Compound, Space group, Case, Functional, Remark, Result
4H-silicon carbide, -, "vacancy–F complex (V_{Si}–F_{i}), on the quasi-cubic site of Si, net spin 2 μB at charge -1 and 1 μB at charge -2", HISS, the spin is unsure; this method missed its lab check, transition level above valence band (-1/-2) 2.84 eV; transition level below conduction band (-1/-2) 0.85 eV
HZO (HfZrO4), "P-1, No. 2", "interstitial F (F_{i}), an ordered alloy", HSE06, a lower state may be missing; the host's gap may be too narrow; the guest may have taken a host atom's site; this method missed its lab check, transition level above valence band (+3/+1) 0.74 eV; transition level below conduction band (+3/+1) 4.71 eV
o-hafnium oxide, "Pca21, No. 29", "N-on-O substitution (N_{O}), on the O site with 3 Hf neighbours at a mean 2.10 Å, net spin 0 μB at charge +3 and 1 μB at charge +2", DD-r2SCAN, it has rearranged away from the named sites, transition level above valence band (+3/+2) 1.78 eV; transition level below conduction band (+3/+2) 5.09 eV
MgZnO2, Pmc21, "W on Mg's site, an ordered alloy", G0W0@r2SCAN + r2SCAN relaxation energies, "spin-orbit coupling matters here, and is left out; less sure for a partly filled d or f shell; an unsure finite-size correction; the host's gap may be too narrow; not converged with the cell's size; not checked against measurements", transition level above valence band (+4/+3) 1.60 eV
silicon-I, -, "N–Pt complex (N_{Si}–Pt_{Si}), net spin 0 μB at charge +1 and 1 μB at charge 0", HSE06, one charge is never the lowest (negative U), transition level above valence band (+1/0) 0.54 eV; transition level below conduction band (+1/0) 0.60 eV
interstitial Re inside the layer in free-standing monolayer 2H-WSe2, -, -, HSE06, the same atoms are lower as another defect; its charges may be different centres; such values missed their lab check, transition level above valence band (+2/+1) -0.27 eV; transition level below conduction band (+2/+1) 2.34 eV; transition level relative to the vacuum level (+2/+1) -5.74 eV; transition level above valence band (+1/0) 0.78 eV; transition level below conduction band (+1/0) 1.30 eV; transition level relative to the vacuum level (+1/0) -4.70 eV
wurtzite aluminum nitride, "P63mc, No. 186", "Ge–Li complex (Ge_{Al}–Li_{Al}), in its lowest form at each charge", HSE06, not checked against measurements, transition level above valence band (0/-1) 1.35 eV; pressure coefficient of the transition level's height above the valence band (0/-1) -2 meV/GPa; pressure coefficient of the transition level's depth below the conduction band (0/-1) 45 meV/GPa
wurtzite gallium nitride, "P63mc, No. 186", "F–S complex (F_{N}–S_{N}), net spin 0 μB at charge +3 and 1 μB at charge +2, in a metastable form at charge +3", DD-r2SCAN, one charge is never the lowest (negative U); the pair isn't bound at some charges, transition level above valence band (+3/+2) 2.30 eV; transition level below conduction band (+3/+2) 1.39 eV